formula	space group	case	functional	remark	result
Mg5ScAl7Si5N18	P1, triclinic	-	r²SCAN	without LO-TO splitting	highest optical phonon frequency at Γ 1018 1/cm
Cs2Pt	P-3m1	-	r²SCAN	-	D_calc 5.55 g/cc; E_hull (compound itself excluded from the hull) 139 meV/atom; cohesive energy of the solid 2.36 eV/atom
anhydrous lithium hydroxide	P4/nmm, tetragonal	-	r²SCAN	-	clamped-ion permittivity ε∞ computed with the r2SCAN functional 2.19
BaRhSn2Sb	I4mm, tetragonal	wavelength: 633, thickness: 10	GGA-PBEsol	-	chroma 5; solar absorptivity of a planar surface 44 %; visible light transmission (VLT) at 10 nm film thickness 21 %; width of the photon-energy range with indefinite permittivity 0.00 eV; polarization-dependent reflectance difference (633 nm) 10 points; ⟨σ_abs⟩/V over the 400–700 nm band for a small sphere in H₂O 15.8 μm² per μm³
anti-rutile dititanium nitride	-	-	r²SCAN	-	r2SCAN electron-phonon resistivity at room temperature in the lowest-resistivity direction 13.01 μΩ-cm
PtGa2Te4	I4/m, tetragonal	-	r²SCAN	-	clamped-ion permittivity ε∞ computed with the r2SCAN functional 11.84
Sr2Pd3Ag	P6_3/mmc, hexagonal	-	a learned potential, quasi-harmonic to first order, on a structure that the potential relaxed and DFT didn't	-	axial thermal expansivity (1/c)(dc/dT) at room temperature from an ML potential 15.6 ×10⁻⁶ K⁻¹
Ca2TlIn3	P3m1, trigonal	-	r²SCAN, from the optical spectrum	-	ωp,intra 2.06 eV